{"formula": "Ga3AsSb2 (11-20)", "sg": "P3m1", "case": "8.5 Å slab", "xc": "DFT (PBEsol)", "surface formation energy [J m⁻²]": 0.55}
{"formula": "B2 FeCo (110)", "sg": "Pm-3m", "case": "7.9 Å slab", "xc": "DFT (PBEsol)", "surface formation energy [J m⁻²]": 2.63}
{"formula": "wurtzite ZnO", "sg": "P63mc", "case": "(10-10) surface, 11.4 Å film", "xc": "Tersoff (force field)", "surface formation energy [J m⁻²]": 0.59}
{"formula": "AlB2N2P (100)", "sg": "Imm2", "case": "6.4 Å slab", "xc": "DFT (PBEsol)", "surface formation energy [J m⁻²]": 2.13}
{"formula": "KSbSe2", "sg": "P2/c", "case": "(001) surface, 12.5 Å film", "xc": "DFT (r2SCAN)", "remark": "doubtful: it includes the strain energy of another functional's geometry", "surface formation energy [J m⁻²]": 0.14}
{"formula": "hcp Ru (10-10)", "case": "4.6 Å slab", "xc": "EAM (force field)", "surface formation energy [J m⁻²]": 2.93}
{"formula": "Ga", "sg": "Cmce", "case": "(010) surface, 7.6 Å film", "expt.": "Ga (Cmce): mean surface energy = 0.767 J/m² (283 to 293 K)", "xc": "MACE-MPA-0 (machine-learned potential)", "surface formation energy [J m⁻²]": 0.60}
{"formula": "CrMoCN (11-20)", "sg": "P-6m2", "case": "4.2 Å slab", "xc": "PET-OMat-S (machine-learned potential)", "surface formation energy [J m⁻²]": 2.61}
{"formula": "TaTiB2 (10-10)", "sg": "R-3m", "case": "3.7 Å slab", "xc": "SevenNet-l3i5 (machine-learned potential)", "surface formation energy [J m⁻²]": 2.34}
{"formula": "ordered InTe0.5S0.5 (110)", "sg": "Pmn21", "case": "7.8 Å slab", "xc": "DFT (PBE)", "remark": "doubtful: it includes the strain energy of another functional's geometry", "surface formation energy [J m⁻²]": 0.09}
{"formula": "anatase-type ZrO2 (001)", "case": "5.4 Å slab", "expt.": "ZrO2 (amorphous): mean surface energy = 0.5 J/m² (surface in air, drop solution calorimetry)", "xc": "DFT (LDA)", "remark": "doubtful: it includes the strain energy of another functional's geometry", "surface formation energy [J m⁻²]": 1.45}
{"formula": "TaCo2Ag (110)", "sg": "Fm-3m", "case": "6.4 Å slab", "xc": "PET-OMat-S (machine-learned potential)", "surface formation energy [J m⁻²]": 1.90}
{"formula": "CdSe (11-20)", "sg": "P63/mmc", "case": "10.2 Å slab", "xc": "DFT (PBEsol)", "surface formation energy [J m⁻²]": 0.43}
{"formula": "TiNbAlC (10-10)", "sg": "P-3m1", "case": "5.3 Å slab", "xc": "DFT (PBEsol)", "surface formation energy [J m⁻²]": 2.80}
{"formula": "K3Cl2Br (001)", "sg": "Immm", "case": "13.8 Å slab", "xc": "DFT (PBE)", "surface formation energy [J m⁻²]": 0.27}
{"formula": "LiVO2 (11-20)", "sg": "R-3m", "case": "8.3 Å slab", "xc": "PET-MAD-S 1.6 (machine-learned potential)", "surface formation energy [J m⁻²]": 1.28}